formula  system  theory  remark  result
bare Cu(111) surface  reaction HfCp(NMe2)3 → C11H22HfN3* + H* (by C-H scission; HfCp(NMe2)3 = (cyclopentadienyl)tris(dimethylamido)hafnium) at a full inhibitor layer of trichloro(propyl)silane (bound by Si(nPr)Cl3 → SiC3H7Cl2* + Cl*; 2.0 per nm²), less one molecule per cell,, 1.48 nm² cell  r2SCAN+rVV10  an unconfirmed saddle; the inhibitors move aside, over an unknown barrier  reacting C-H distance at the transition state 1.69 Å; reacting H-Cu distance at the transition state 1.73 Å; reacting C-Cu distance at the transition state 2.81 Å
bare Ru(0001) surface  reaction Ru(EtCp)2 → C14H17Ru* + H* (by C-H scission; Ru(EtCp)2 = bis(ethylcyclopentadienyl)ruthenium) at a full inhibitor layer of pivalic acid (bound by tBuCOOH → C5H9O2* + ½ H2; 3.8 per nm²), 1.57 nm² cell  r2SCAN+rVV10  an unconfirmed saddle; the inhibitors move aside, over an unknown barrier  reacting C-H distance at the transition state 1.64 Å; reacting H-Ru distance at the transition state 1.71 Å; reacting C-Ru distance at the transition state 2.34 Å
bare W(110) surface  reaction HfCp(OMe)3 → C8H13HfO3* + H* (by C-H scission; HfCp(OMe)3 = (cyclopentadienyl)trimethoxohafnium) at a full inhibitor layer of bis(dimethylamino)dimethylsilane (bound by SiMe2(NMe2)2 → SiC4H12N* + C2H6N*; 1.3 per nm²), 1.48 nm² cell  r2SCAN+rVV10  -  reacting C-H distance at the transition state 1.57 Å; reacting H-W distance at the transition state 1.81 Å; reacting C-W distance at the transition state 2.42 Å
bare Mo(110) surface  reaction Hf(NMe2)4 → C8H23HfN4* + H* (by C-H scission; Hf(NMe2)4 = tetrakis(dimethylamido)hafnium) at a full inhibitor layer of acetic acid (bound by AcOH → C2H3O* + O* + ½ H2; 3.9 per nm²), 1.54 nm² cell  r2SCAN+rVV10  -  reacting C-H distance at the transition state 1.51 Å; reacting H-Mo distance at the transition state 1.98 Å; reacting C-Mo distance at the transition state 3.17 Å
bare Co(0001)  reaction Ru(tmm)(CO)3 → C7H5O3Ru* + H* (by C-H scission; Ru(tmm)(CO)3 = tricarbonyl(trimethylenemethane)ruthenium) at a full inhibitor layer of acetylacetone (enol) (bound by Hacac → C5H7O2* + ½ H2; 2.7 per nm²), less one molecule per cell,, 1.47 nm² cell  r2SCAN+rVV10  an unconfirmed saddle; the inhibitors move aside, over an unknown barrier  reacting C-H distance at the transition state 1.66 Å; reacting H-Co distance at the transition state 1.52 Å; reacting C-Co distance at the transition state 1.93 Å
bare TiN(100) surface  reaction RuCp2 → C10H9Ru* + H* (by C-H scission, on the surface's metal atoms; RuCp2 = bis(cyclopentadienyl)ruthenium) at a full inhibitor layer of 3-hexyne (bound by hexyne → C6H9* + ½ H2; 2.8 per nm²), less one molecule per cell,, 1.78 nm² cell  r2SCAN+rVV10  -  reacting C-H distance at the transition state 1.67 Å; reacting H-Ti distance at the transition state 1.75 Å; reacting C-Ti distance at the transition state 2.20 Å